Calculated properties

crystal; symmetry; case; theory; remark; result
cubic AuCu intermetallic; Pm-3m; on the lattice of PdCu; GW (G₀W₀@PBEsol); -; theoretical Eg 0.00 eV
AgCN; R3m; -; r²SCAN+D3(BJ); doubtful: it relaxed to a cell whose proportions differ from the given one's by over 8%; theoretical Eg^dir 3.615 eV
cubic Cu3SbTe4; P-43m; -; PBEsol; -; formation energy -0.02 eV per atom
trigonal CaMgAg2Al2 intermetallic; P-3m1; -; r²SCAN; -; average volume per atom 20.9 A^3/atom
rhombohedral lithium calcium silver chloride (LiCa2AgCl6); R3; -; HSE06; -; theoretical Eg 5.27 eV
hexagonal LaPd4Zn intermetallic; P-6m2; -; LDA; doubtful: it includes the strain energy of another functional's geometry; formation energy -0.61 eV per atom
trigonal Sn3SSe2Te3; P3m1; -; HSEsol; -; theoretical Eg 0.00 eV
BiPSe3; P21/m; on the lattice of BiAsSe3; r²SCAN; -; theoretical Eg 0.54 eV
InGa3Al4P8; R3m; -; MACE-MPA-0+D3(BJ) (machine-learned potential); -; lowest zone-centre optic mode frequency (negative when imaginary) 36.34 1/cm
hexagonal vanadium oxide (VO); P6_3mc; -; WC; doubtful: it includes the strain energy of another functional's geometry; relative energy vs. the R-3m polymorph -12.61 meV/atom
tetragonal platinum palladium arsenide (PtPd5As); P4/mmm; +0.75% biaxial strain in the (001) plane; PBEsol; -; "density of states within about 0.2 eV of the Fermi energy 0.715 states/eV per atom; energy relative to the unstrained structure 1.160 meV/atom; mean biaxial stress (tension positive) 1.625 GPa"
tetragonal Al2CuPSe2; I-4m2; on the lattice of CuAl2PTe2; TASK; -; theoretical Eg 1.61 eV
rhombohedral hafnium vanadium oxide (Hf3V2O10); R-3m; -; PBEsol; -; average volume per atom 9.8 A^3/atom
tetragonal tantalum boride (Ta2B); I4/mcm; +1.5% biaxial strain in the (001) plane; r²SCAN; -; "density of states within about 0.2 eV of the Fermi energy 0.445 states/eV per atom; energy relative to the unstrained structure 9.394 meV/atom; mean biaxial stress (tension positive) 7.153 GPa"
Pb3Ti2SnO9; Cm; -3% uniaxial strain along [001]; PBEsol; -; average volume per atom 12.6 A^3/atom
tetragonal hafnium zirconium platinum antimonide (HfZr2Pt4Sb4); I-42m; -; r²SCAN; -; effective mass of electrons 0.29 mₑ